Calculated properties

amorphous InGaZnO$_{4}$ surface at a coverage of 6.9 OH per nm², surface O atom (bonded to Ga and In, and to Al of the adsorbate; 1.2 Å below the adsorbate-free surface's top heavy atom) beside the adsorbed product of the step O-H* + AlMe3 → O-AlMe2* + CH4, adsorbed at an areal density of 0.86/nm²
functional: PBEsol ΔSCF on r2SCAN+rVV10 geometries
remark: its lab check passed, but had no case like this; one small patch, and a learned potential made the glass; the surface is metastable, as it has a lower form; the product may have lower forms
core-level O 1s binding energy (from the vacuum level of the adsorbate-free surface, calibrated to one measured line): 535.37 eV
core-level O 1s binding-energy shift (relative to the substrate's own line): 0.72 eV

α-cristobalite SiO2(101) with 4.9 single silanols per nm², band of the Mo-N stretch of N bonded to C and Mo (mixed with the rock of CH3 bonded to C; C-N stretch of N bonded to C and Mo; one mode per cell) at the reacting site after the step O-H* + Mo(NtBu)2(NMe2)2 → O-Mo(NtBu)2(NMe2)* + HNMe2, 1.6 nm² cell
functional: r2SCAN+rVV10
remark: not checked against measurements; the product may have lower forms
infrared intensity (per cell, field normal to the surface): 4.7 km/mol

wurtzite MgO with 6 Be for Mg in 16 formula units, disorder modeled by one quasirandom supercell at zero stress
functional: LDA
remark: not checked against measurements; the rock-salt cell is probably only metastable; the rock-salt cell is far from its ideal form; the wurtzite cell's phonons weren't tested
energy relative to the rock-salt phase: -72.9 meV per formula unit

wurtzite Al$_{0.83}$Sc$_{0.17}$N containing 4.17 at.% yttrium relative to total cations, unstressed single-domain crystal, disorder represented by a single Al$_{38}$Sc$_{8}$Y$_{2}$N$_{48}$ quasirandom cell
functional: PBEsol
remark: the same calculation in r2SCAN+rVV10 missed its lab check
piezoelectric constant d33: 13.6 pm/V
piezoelectric constant d31: -5.3 pm/V
piezoelectric constant d15: -3.5 pm/V
piezoelectric constant d33,f of a clamped film (along c): 8.29 pm/V

bare W(110), ordered monolayer of the thiol C11H24S (R-SH → RS* + ½ H2, R = undecyl), 4.72 molecules per nm², 1 per cell
functional: rev-vdW-DF2
remark: this kind of calculation missed its lab check
monolayer thickness (from the uncoated surface's top atom to the molecules', not counting H): 13.8 Å

aqueous species TiO(H$_{3}$SiO$_{4}$)(OH)$_{2}$⁻, tetrahedral, singlet, ligand bound by 1 O, protonated at O ×3; ligand, in any protonation state: silicate
functional: B3LYP-D4/C-PCM with 12 explicit outer waters
mean bond length from Ti to the ligand's O: 1.899 Å
mean bond length from Ti to oxo: 1.684 Å
mean bond length from Ti to hydroxide: 1.877 Å
number of hydrogen bonds donated to the outer waters: 5
number of hydrogen bonds accepted from the outer waters: 8

an adlayer of atomic Br on Al/Sc-terminated Al3Sc(111), 1.16 nm² cell
functional: RPBE//rev-vdW-DF2
remark: not checked against measurements; lies above a mixture of thinner and denser layers in rev-vdW-DF2
mean formation energy per adsorbate (8.6 per nm², against Br2(g)): -1.43 eV

a-InGaO (In:Ga = 1:1), Ga atom (bonded to 4 O; 3.70 Å from the defect) at an O vacancy (charge 0; the missing O was bonded to 3 In and 1 Ga; nearest metals Ga at 1.8 Å, In at 1.8 Å, In at 2.2 Å, In at 2.5 Å and Ga at 3.3 Å)
functional: r2SCAN
remark: not checked against measurements; a learned potential made the glass; with the core hole its sign may differ
initial-state Ga 1s binding-energy shift (relative to its element's mean in the defect-free film): 0.08 eV
initial-state Ga 1s binding-energy shift (relative to the same atom without the defect): -0.04 eV

adsorbed CCC on the Si-terminated (011) facet of PtSi (axes chosen so that b < a < c)
functional: optB88-vdW//rev-vdW-DF2
remark: the same calculation in rev-vdW-DF2 missed its lab check; the surface itself rearranges
formation energy (against CH4(g) and H2(g)): 6.50 eV

V_O–2F complex near the interface of a-HfO$_{2}$ on a-InGa$_{3}$Zn$_{2}$O$_{8}$, 2.0 angstroms inside the HfO$_{2}$ (amorphous) from interface 1
functional: HSE06
remark: one site in one model; includes a wider rearrangement of the stack; a lower structure may be missing; not checked against measurements
binding energy (positive if bound) relative to 2 separate atoms of interstitial F 4.0 Å into the amorphous HfO2 (Fermi level at the VBM of amorphous InGa3Zn2O8): -2.34 eV
binding energy (positive if bound) relative to 2 separate atoms of interstitial F 4.0 Å into the amorphous HfO2 (Fermi level at mid-gap of amorphous InGa3Zn2O8): 0.52 eV
binding energy (positive if bound) relative to 2 separate atoms of interstitial F 4.0 Å into the amorphous HfO2 (Fermi level at the CBM of amorphous InGa3Zn2O8): 0.25 eV

indium cluster (n = 3) on a bare alpha-phase Al$_{2}$O$_{3}$(0001) substrate, putative global minimum, unreacted with the surface
functional: PBEsol
remark: the same calculation in r2SCAN+rVV10 missed its lab check; the flat form isn't level
binding energy per atom against isolated adatoms (positive if bound): 0.38 eV
energy to detach one atom as an isolated adatom: 0.32 eV
binding energy per atom against free atoms (positive if bound): 2.01 eV

a shorted capacitor of polar (Pca21) ZrO2 (001) between NiO2-ended LaNiO3(001) electrodes, 8 cation planes thick, cubic perovskite LaNiO3 strained to fit the film, abrupt single-domain model, polarization counted from cubic fluorite
functional: r2SCAN+rVV10
remark: not checked against measurements; the electrode is strained by up to 5.7%; an electrode reconstructed; carriers spilled into the film in r2SCAN+rVV10, so barriers and fields reflect a pinned band edge, not the interface
out-of-plane zero-field polarization of the structure in the film's middle (counted from cubic fluorite): 51.3 μC/cm²
electric displacement field in the film's middle: 50.2 μC/cm²